DFT results

crystal & case & method & remark & result \\
\hline
clean a-InGaZnO$_{4}$ slab & Si atom (in SiH3; bonded to 3 H, and to O of the surface; one of 2 alike) of reacted Si2H6 (split into H3OSi (with O from the slab, with no bond to the surface) and SiH3 (on O)), coverage 0.86 per nm² & HSE06 ΔSCF on r²SCAN+rVV10 geometries & not checked against measurements; one small patch, and a learned potential made the glass; other products may be lower & Si 2p3/2 CLS vs. the Si site with 3 H and one Si as bonded neighbors in gas-phase Si$_{2}$H$_{6}$ 0.50 eV \\
clean RuAl(110) & Si atom (in C6H18N3Si; bonded to 3 N, and to Ru of the surface) of reacted SiH(NMe2)3 (split into C6H18N3Si (on Ru) and H (on Ru)), coverage 1.00 per nm² & RPBE ΔSCF on r²SCAN+rVV10 geometries & not checked against measurements; other products may be lower & core-level Si 2p3/2 binding-energy shift (relative to Si bonded to H and 3 N in gaseous SiH(NMe2)3, after adding the adsorbate-free surface's work function) -0.99 eV \\
Al$_{2}$O$_{3}$ (amorphous, 7.2 surface OH per nm²) & Si atom (bonded to H and 3 Cl, and to O of the surface) of intact adsorbed SiHCl3, coverage 0.90 per nm² & PBEsol ΔSCF on r²SCAN+rVV10 geometries & not checked against measurements; one small patch, and a learned potential made the glass; the surface is metastable, as it has a lower form; at best metastable, as a reacted form is lower; a bond of the surface opens & Si 2p3/2 XPS chemical shift with respect to Si bound to H and 3 Cl in gas-phase SiHCl$_{3}$ -1.55 eV \\
clean Ru(0001) & Si atom (in C4H11OSi; bonded to O and 2 C, and to 2 Ru of the surface) of reacted SiMe3(OEt) (split into C4H11OSi (on Ru) and CH3 (on Ru)), coverage 0.99 per nm² & PBEsol ΔSCF on r²SCAN+rVV10 geometries & not checked against measurements; other products may be lower & core-level Si 2p3/2 binding-energy shift (relative to Si bonded to O and 3 C in gaseous SiMe3(OEt), after adding the adsorbate-free surface's work function) -1.15 eV \\
α-cristobalite SiO2(101) with 4.9 single silanols per nm² & Si atom (in a molecule with no bond to the surface; bonded to 3 O and C) of intact adsorbed (3-aminopropyl)triethoxysilane, coverage 0.61 per nm² & r²SCAN ΔSCF on r²SCAN+rVV10 geometries & not checked against measurements & core-level Si 2p3/2 binding-energy shift (relative to Si bonded to 3 O and C in gaseous APTES) 0.38 eV; initial-state part of the Si 2p3/2 shift (relative to Si bonded to 3 O and C in gaseous APTES) 0.92 eV; final-state (screening) part of the Si 2p3/2 shift (relative to Si bonded to 3 O and C in gaseous APTES) -0.54 eV \\
bare Si(100) in the p(2×2) buckled-dimer reconstruction & Si atom (bonded to H and 3 C) of intact adsorbed SiHMe3, coverage 0.85 per nm² & r²SCAN ΔSCF on r²SCAN+rVV10 geometries & not checked against measurements; less sure, as electrons probably drifted into a level that the hole pulls down & core-level Si 2p3/2 binding-energy shift (relative to Si bonded to H and 3 C in gaseous SiHMe3) 0.02 eV; final-state (screening) part of the Si 2p3/2 shift (relative to Si bonded to H and 3 C in gaseous SiHMe3) -2.12 eV \\
Mo(110)-(2×1) with 0.5 ML of O in threefold hollow sites & Si atom (bonded to 3 H and N) of intact adsorbed SiH3(NiPr2), coverage 0.89 per nm² & r²SCAN ΔSCF on r²SCAN+rVV10 geometries & not checked against measurements; at best metastable, as a reacted form is lower & ΔE$_{B}$(Si 2p3/2) relative to Si bound to 3 H and N in gaseous SiH$_{3}$(NiPr$_{2}$), after adding the work function Φ of the adsorbate-free surface -0.64 eV; initial-state part of the Si 2p3/2 shift (relative to Si bonded to 3 H and N in gaseous SiH3(NiPr2), after adding the adsorbate-free surface's work function) 1.67 eV; final-state (screening) part of the Si 2p3/2 shift (relative to Si bonded to 3 H and N in gaseous SiH3(NiPr2), after adding the adsorbate-free surface's work function) -2.31 eV \\
OH-terminated m-HfO$_{2}$(-111) (terminal OH: 2.3 nm⁻², bridging OH: 2.3 nm⁻²) & Si atom (in C3H7Cl2Si; bonded to C and 2 Cl, and to O of the surface) of reacted Si(nPr)Cl3 (split into C3H7Cl2Si (on Hf and O) and Cl (on Hf)), coverage 0.76 per nm² & PBEsol ΔSCF on r²SCAN+rVV10 geometries & not checked against measurements; other products may be lower & core-level Si 2p3/2 binding-energy shift (relative to Si bonded to C and 3 Cl in gaseous Si(nPr)Cl3) -1.57 eV \\
clean W(110) & Si atom (in C3H7Si; bonded to C, and to 4 W of the surface) of reacted Si(nPr)Cl3 (split into C3H7Si (on W) and 3 × Cl (on W)), coverage 0.88 per nm² & RPBE ΔSCF on r²SCAN+rVV10 geometries & not checked against measurements; other products may be lower & core-level Si 2p3/2 binding-energy shift (relative to Si bonded to C and 3 Cl in gaseous Si(nPr)Cl3, after adding the adsorbate-free surface's work function) -5.23 eV \\
hydroxylated m-ZrO$_{2}$(-111) at a bridging OH coverage of 4.5 nm⁻² & Si atom (in Cl2HSi; bonded to H and 2 Cl, and to 2 O of the surface) of reacted SiHCl3 (split into Cl2HSi (on O and Zr) and Cl (on Zr)), coverage 0.75 per nm² & r²SCAN ΔSCF on r²SCAN+rVV10 geometries & not checked against measurements; other products may be lower & Si 2p3/2 XPS chemical shift with respect to Si bound to H and 3 Cl in gas-phase SiHCl$_{3}$ -2.49 eV; initial-state part of the Si 2p3/2 shift (relative to Si bonded to H and 3 Cl in gaseous SiHCl3) -1.02 eV; final-state (screening) part of the Si 2p3/2 shift (relative to Si bonded to H and 3 Cl in gaseous SiHCl3) -1.47 eV \\
clean C54-TiSi$_{2}$(001) & Si atom (bonded to 3 H, and to Ti of the surface) of intact adsorbed SiH4, coverage 0.64 per nm² & PBEsol ΔSCF on r²SCAN+rVV10 geometries & not checked against measurements; the thin slab distorts; the surface is metastable, as it has a lower form & work-function-corrected Si 2p3/2 binding energy shift vs. Si with 4 bonded H neighbours in SiH$_{4}$ vapour (Φ of the adsorbate-free surface added) -3.29 eV \\
clean β-Si$_{3}$N$_{4}$(0001) slab & Si atom (bonded to 3 C and N) of intact adsorbed SiMe3(NMe2), coverage 0.67 per nm² & HSE06 ΔSCF on r²SCAN+rVV10 geometries & not checked against measurements; the surface is metastable, as it has a lower form; at best metastable, as a reacted form is lower & E$_{B}$(Si 2p3/2) − E$_{B}$(Si 2p3/2, Si bonded to N and 3 C in SiMe3(NMe2) gas) 1.17 eV \\
clean Cu(111) & Si atom (bonded to 3 H and C, and to 2 Cu of the surface) of intact adsorbed SiH3Me, coverage 1.14 per nm² & r²SCAN ΔSCF on r²SCAN+rVV10 geometries & not checked against measurements & core-level Si 2p3/2 binding-energy shift (relative to Si bonded to 3 H and C in gaseous SiH3Me, after adding the adsorbate-free surface's work function) -1.63 eV; initial-state part of the Si 2p3/2 shift (relative to Si bonded to 3 H and C in gaseous SiH3Me, after adding the adsorbate-free surface's work function) 1.68 eV; final-state (screening) part of the Si 2p3/2 shift (relative to Si bonded to 3 H and C in gaseous SiH3Me, after adding the adsorbate-free surface's work function) -3.31 eV \\
Ir(111) surface with a 1/4 ML (2×2) oxygen overlayer in fcc hollow sites & Si atom (in H4NSi3; bonded to H and N, and to 2 Ir of the surface) of reacted trisilylamine (split into H4NSi3 (on Ir and O) and 5 × H (on Ir)), coverage 0.98 per nm² & PBEsol ΔSCF on r²SCAN+rVV10 geometries & not checked against measurements; other products may be lower & ΔE$_{B}$(Si 2p3/2) relative to Si bound to 3 H and N in gaseous SiH$_{3}$(NSi$_{2}$H$_{6}$), after adding the work function Φ of the adsorbate-free surface -0.83 eV \\
clean TiN(100) & Si atom (in C3H9Si; bonded to 3 C, and to N of the surface) of the adsorbed product of the step SiMe3(NMe2) → SiMe3* + NMe2*, coverage 0.86 per nm² & PBEsol ΔSCF on r²SCAN+rVV10 geometries & not checked against measurements; the product may have lower forms; the hole is probably overscreened in this small cell & core-level Si 2p3/2 binding-energy shift (relative to Si bonded to N and 3 C in gaseous SiMe3(NMe2), after adding the adsorbate-free surface's work function) -1.44 eV \\
clean Rh(111) & Si atom (in C6H18N3Si; bonded to 3 N, and to 2 Rh of the surface) of reacted SiH(NMe2)3 (split into C6H18N3Si (on Rh) and H (on Rh)), coverage 1.01 per nm² & PBEsol ΔSCF on r²SCAN+rVV10 geometries & not checked against measurements; other products may be lower & core-level Si 2p3/2 binding-energy shift (relative to Si bonded to H and 3 N in gaseous SiH(NMe2)3, after adding the adsorbate-free surface's work function) -0.06 eV \\
clean (010) face of orthorhombic NiSi (Pnma, shortest axis b) & Si atom (bonded to 3 H and N) of intact adsorbed trisilylamine, coverage 0.89 per nm² & r²SCAN ΔSCF on r²SCAN+rVV10 geometries & not checked against measurements; the thin slab distorts; the surface is metastable, as it has a lower form; partly dissociated, with a bond stretched by over 18%; at best metastable, as a reacted form is lower & ΔE$_{B}$(Si 2p3/2) relative to Si bound to 3 H and N in gaseous SiH$_{3}$(NSi$_{2}$H$_{6}$), after adding the work function Φ of the adsorbate-free surface -1.08 eV; initial-state part of the Si 2p3/2 shift (relative to Si bonded to 3 H and N in gaseous SiH3(NSi2H6), after adding the adsorbate-free surface's work function) 1.15 eV; final-state (screening) part of the Si 2p3/2 shift (relative to Si bonded to 3 H and N in gaseous SiH3(NSi2H6), after adding the adsorbate-free surface's work function) -2.23 eV \\
clean c-TaN(100) with a distorted structure & Si atom (in C3H9Si; bonded to 3 C, and to N of the surface) of reacted SiHMe3 (split into C3H9Si (on N) and H (on Ta)), coverage 0.65 per nm² & PBEsol ΔSCF on r²SCAN+rVV10 geometries & not checked against measurements; the thin slab distorts; the surface is metastable, as it has a lower form; the slab is probably too thin, so it may be 0.4 eV off; other products may be lower & core-level Si 2p3/2 binding-energy shift (relative to Si bonded to H and 3 C in gaseous SiHMe3, after adding the adsorbate-free surface's work function) -1.29 eV \\
bare CoSi2(111), ending in a Si-Co-Si trilayer & Si atom (in ClHSi; bonded to H and Cl, and to Co and Si of the surface) of reacted SiH2Cl2 (split into ClH2Si (on Co and Si) and Cl (on Co and Si)), coverage 0.91 per nm² & RPBE ΔSCF on r²SCAN+rVV10 geometries & not checked against measurements; other products may be lower & binding-energy shift ΔE$_{B}$ of the Si 2p3/2 level from that of Si bound to 2 H and 2 Cl in gaseous SiH$_{2}$Cl$_{2}$ after addition of the adsorbate-free surface's work function φ -3.05 eV \\
clean NiAl(110) & Si atom (bonded to H and 3 C) of intact adsorbed SiHMe3, coverage 1.08 per nm² & PBEsol ΔSCF on r²SCAN+rVV10 geometries & not checked against measurements & core-level Si 2p3/2 binding-energy shift (relative to Si bonded to H and 3 C in gaseous SiHMe3, after adding the adsorbate-free surface's work function) -1.01 eV \\
bare Co(0001) & Si atom (in ClSi; bonded to Cl, and to 3 Co of the surface) of reacted Si2Cl6 (split into Cl3Si2 (on Co) and 3 × Cl (on Co)), coverage 1.19 per nm² & RPBE ΔSCF on r²SCAN+rVV10 geometries & not checked against measurements; other products may be lower & E$_{B}$(Si 2p3/2) + Φ(adsorbate-free surface) − E$_{B}$(Si 2p3/2, Si bonded to 3 Cl and Si in Si$_{2}$Cl$_{6}$ gas) -4.20 eV \\
clean anatase TiO$_{2}$(101) surface & Si atom (in C3H9Si; bonded to 3 C, and to O of the surface) of the adsorbed product of the step SiMe3(NMe2) → SiMe3* + NMe2*, coverage 0.86 per nm² & r²SCAN ΔSCF on r²SCAN+rVV10 geometries & not checked against measurements; the product may have lower forms & E$_{B}$(Si 2p3/2) − E$_{B}$(Si 2p3/2, Si bonded to N and 3 C in SiMe3(NMe2) gas) 0.45 eV; initial-state part of the Si 2p3/2 shift (relative to Si bonded to N and 3 C in gaseous SiMe3(NMe2)) 1.60 eV; final-state (screening) part of the Si 2p3/2 shift (relative to Si bonded to N and 3 C in gaseous SiMe3(NMe2)) -1.15 eV \\